Calculations on TiNb₂Ir₅ (space group Pbam, #55) with DFT-r2SCAN yield a Nb quadrupolar coupling constant C_Q (absolute value) of 12.8 MHz and a highest zero-field quadrupole resonance frequency of the Nb nuclei of 2.07 MHz.

With r²SCAN+rVV10, we obtain for CoIn2Te4 (space group I-42m) an In quadrupolar coupling constant C_Q (absolute value) of 27.9 MHz, a highest zero-field quadrupole resonance frequency of the In nuclei of 4.65 MHz, a zz component of the Te electric-field-gradient tensor in its principal axis system of -29.2 ×10²¹ V/m² and a tellurium electric field gradient (EFG) asymmetry parameter of 0.45.